Computed values

Q: What does r2SCAN meta-GGA give for amorphous SiBOxNy (Si:B = 64:36, O:N = 75:25) (remark: a learned potential made the glass)?
A: The static dielectric constant is 4.57.

Task: estimate the r2SCAN with HSE06's shift result for amorphous Te₀.₅Si₀.₂₅S₀.₂₅ (remark: a learned potential made the glass; this method failed a lab check: Tauc gap, between like materials).
Answer: computed Tauc gap 1.01 eV

Task: estimate the r2SCAN meta-GGA result for amorphous Co₈₅P₁₅ (remark: a learned potential made the glass).
Answer: density 8.343 g/cm³, mean coordination 12.2, mean bond length 2.486 Å and formation energy -0.0439 eV/atom

Q: What does r2SCAN with HSE06's shift give for amorphous P14Se86 (remark: a learned potential made the glass)?
A: The refractive index at 1550 nm is 2.770.

Task: estimate the r2SCAN+D3 result for amorphous As₂₇Ge₁₈Si₁₀Te₄₅ (remark: a learned potential made the glass).
Answer: formation energy 0.0742 eV/atom

Q: What does r2SCAN meta-GGA give for amorphous As₆Ge₃₆S₉Se₄₉ (remark: a learned potential made the glass)?
A: The static dielectric constant is 11.0.

Task: estimate the r2SCAN with HSE06's shift result for amorphous Ge₁₇S₄₇Sb₂₀Te₁₆ (remark: a learned potential made the glass).
Answer: refractive index at 1550 nm 2.778

Q: What does r2SCAN meta-GGA give for amorphous La oxynitride with 20% N (remark: a learned potential made the glass)?
A: The static dielectric constant is 26.5.

Task: estimate the r2SCAN+rVV10 result for amorphous SiYAlOxNy (Si:Y:Al = 57:30:13, O:N = 45:55) (remark: a learned potential made the glass).
Answer: density 3.740 g/cm³, Young's modulus 150 GPa, mean coordination of the cations 4.74, mean bond length 1.996 Å and formation energy -2.20 eV/atom

Task: estimate the r2SCAN meta-GGA result for amorphous La₂₈Ti₅Zr₆₇ (remark: a learned potential made the glass).
Answer: density 6.415 g/cm³, mean coordination 12.1, mean bond length 3.338 Å and formation energy 0.181 eV/atom

Q: What does r2SCAN meta-GGA give for amorphous In₀.₇Si₀.₂₁Zn₀.₀₉O₁.₅₆ (remark: a learned potential made the glass)?
A: The static dielectric constant is 13.2.

Q: What does r2SCAN meta-GGA give for amorphous La₀.₅Si₀.₄₃Ta₀.₀₇O₁.₇₈₅ (remark: a learned potential made the glass)?
A: The formation energy is -3.362 eV/atom.